Compound, Case, Method, Remark, "W 4f7/2 binding energy shift relative to W bonded to 6 F in gas-phase WF6, with the work function of the adsorbate-free surface added [eV]"
"bare, unpassivated (110) NiAl", "W atom (bonded to 5 Cl, and to Ni of the surface) of intact adsorbed WCl5, surface concentration Γ = 1.08 nm⁻²", RPBE ΔSCF on r2SCAN+rVV10 geometries, not checked against measurements; about the mean of a spin-split line; less sure for a transition metal in a compound, -8.69